Sc₄Rh₂CoZn (R-3m, No. 166), Ag_{Rh}, 1 of 8 replaced by HSE12s -> electronic density of states near the Fermi level (within about 0.4 eV) 0.415 states/eV per atom
orthorhombic La₂CuO₄, Te_{Cu}, 1 of 4 replaced by HISS -> electronic density of states near the Fermi level (within about 0.4 eV) 0.086 states/eV per atom
Ca₅Au₄In (P4/mmm, No. 123), Pt_{Au} (site 2 of 2), 1 of 16 replaced by r²SCAN -> electronic density of states near the Fermi level (within about 0.4 eV) 0.525 states/eV per atom
TaRuNiCu (Pmmm) by GGA-PBEsol -> electronic density of states near the Fermi level (within about 0.4 eV) 0.359 states/eV per atom
Sc₂C (P-3m1, No. 164), Li_{Sc}, 1 of 18 replaced by HSE06 -> electronic density of states near the Fermi level (within about 0.4 eV) 0.465 states/eV per atom
Co₄Pd₃ (P3m1, No. 156), Cd_{Pd} (site 1 of 6), 5.56% Cd substitution by BEEF-vdW -> electronic density of states near the Fermi level (within about 0.4 eV) 1.069 states/eV per atom, spin polarization near E_F -70.52 %, net spin magnetic moment per cell 47.39 μB, maximum spin magnetic moment on a single atom 1.961 μB
Ti₃Cu₃O (Fd-3m, No. 227), Fe_{Cu} (6-fold site), 1 of 12 replaced by GGA-PBEsol -> electronic density of states near the Fermi level (within about 0.4 eV) 0.906 states/eV per atom, spin polarization near E_F -4.55 %, net spin magnetic moment per cell 0.290 μB, maximum spin magnetic moment on a single atom 1.841 μB
Rb₂AgBr₃Cl (Amm2, No. 38), V_{Cl} (q = 0), calculated in a cell of 28 atoms by AM05 -> electronic density of states near the Fermi level (within about 0.4 eV) 0.330 states/eV per atom
MgLa2Zn3Al4 (C222) by GGA-PBEsol -> electronic density of states near the Fermi level (within about 0.4 eV) 0.341 states/eV per atom
Sc₂HfN₃ (P-3m1, No. 164), Cᵢ (q = 0), calculated in a cell of 24 atoms by HISS -> electronic density of states near the Fermi level (within about 0.4 eV) 0.129 states/eV per atom
RhNi₄Cu₁₅ (P4/mmm, No. 123), Fe_{Ni} (site 2 of 2), 25% Fe substitution by HSE06 -> electronic density of states near the Fermi level (within about 0.4 eV) 0.329 states/eV per atom, spin polarization near E_F -12.35 %, net spin magnetic moment per cell 3.812 μB, maximum spin magnetic moment on a single atom 3.496 μB
Ba₂Zn₄In₃Sn (P-4m2, No. 115) by r2SCAN+SOC -> electronic density of states near the Fermi level (within about 0.4 eV) 0.390 states/eV per atom
Ti₄Cu₃Al (P4mm, No. 99), V_{Cu} (q = 0) (site 3 of 3), calculated in a cell of 32 atoms by r2SCAN+D3(BJ)-ATM -> electronic density of states near the Fermi level (within about 0.4 eV) 0.535 states/eV per atom
MgMnAu₁₄ (P4/mmm, No. 123), Hᵢ (q = 0), calculated in a cell of 32 atoms by r2SCAN+rVV10 -> electronic density of states near the Fermi level (within about 0.4 eV) 0.292 states/eV per atom, spin polarization near E_F -8.34 %, net spin magnetic moment per cell 9.2 μB, maximum spin magnetic moment on a single atom 4.450 μB
Ba2GaAl (R3m), Cd substituting for Ga, 1 in 7 by HISS -> electronic density of states near the Fermi level (within about 0.4 eV) 0.650 states/eV per atom
YRu₄Sn₆ (I-42m, No. 121) by r²SCAN -> electronic density of states near the Fermi level (within about 0.4 eV) 0.552 states/eV per atom
UCoGa₅ (P4/mmm, No. 123) by LDA -> electronic density of states near the Fermi level (within about 0.4 eV) 0.896 states/eV per atom
BaAuSbSe₃ (P2₁/m, No. 11), Mg_{Sb}, 1 of 4 replaced by r2SCAN+SOC -> electronic density of states near the Fermi level (within about 0.4 eV) 0.057 states/eV per atom
TiNb₂WAl₁₂ (Cmm2, No. 35) by r²SCAN -> electronic density of states near the Fermi level (within about 0.4 eV) 0.188 states/eV per atom
Mn2IrN (P-6m2), Fe substituting for Mn, 1 in 18 by GGA-PBEsol -> electronic density of states near the Fermi level (within about 0.4 eV) 1.001 states/eV per atom
ordered Hf₀.₇₅Ti₀.₂₅Al₂ (R3m, No. 160), Nb_{Ti}, 1 of 4 replaced by HSE06 -> electronic density of states near the Fermi level (within about 0.4 eV) 0.307 states/eV per atom
CrRhPtPd (P4mm, No. 99), Mn_{Cr}, 1 of 8 replaced by HSE06 -> electronic density of states near the Fermi level (within about 0.4 eV) 0.505 states/eV per atom, spin polarization near E_F 1.85 %, net spin magnetic moment per cell 0.493 μB, maximum spin magnetic moment on a single atom 3.936 μB
Au₃Al₂ (R-3m, No. 166), V_{Au} (q = 0) (12-fold site), calculated in a cell of 35 atoms by r2SCAN+SOC -> electronic density of states near the Fermi level (within about 0.4 eV) 0.306 states/eV per atom
SrVCoP2 (I-4m2), Mn substituting for Co, 1 in 5 by r²SCAN -> electronic density of states near the Fermi level (within about 0.4 eV) 0.591 states/eV per atom, spin polarization near E_F -6.60 %, net spin magnetic moment per cell 12.97 μB, maximum spin magnetic moment on a single atom 3.208 μB
Sc₃PdGa₅ (P31m, No. 157) by GGA-PBEsol -> electronic density of states near the Fermi level (within about 0.4 eV) 0.294 states/eV per atom
delafossite PdCoO₂ by GGA-PBEsol -> electronic density of states near the Fermi level (within about 0.4 eV) 0.314 states/eV per atom
La₂CoPdC (P4/mmm, No. 123), Cd_{Pd}, 1 of 6 replaced by LDA -> electronic density of states near the Fermi level (within about 0.4 eV) 0.593 states/eV per atom
CrCo₂Zn₂ (I4/mmm, No. 139), Ti_{Cr}, 1 of 5 replaced by r2SCAN+rVV10 -> electronic density of states near the Fermi level (within about 0.4 eV) 0.662 states/eV per atom
Hf₂S (P6₃/mmc, No. 194), Mn_{Hf}, 1 of 16 replaced by HSE03 -> electronic density of states near the Fermi level (within about 0.4 eV) 0.268 states/eV per atom, spin polarization near E_F -1.00 %, net spin magnetic moment per cell 4.539 μB, maximum spin magnetic moment on a single atom 4.399 μB
A15 Nb3Sn (Pm-3n), Na substituting for Sn, 25% Na by GGA-PBEsol -> electronic density of states near the Fermi level (within about 0.4 eV) 1.197 states/eV per atom
ScURe₄ (P6₃mc, No. 186) by HSE06 -> electronic density of states near the Fermi level (within about 0.4 eV) 0.706 states/eV per atom, spin polarization near E_F 2.53 %, maximum spin magnetic moment on a single atom 1.716 μB
Ba₈Au₂P (C2/m, No. 12) by HSE06 -> electronic density of states near the Fermi level (within about 0.4 eV) 0.899 states/eV per atom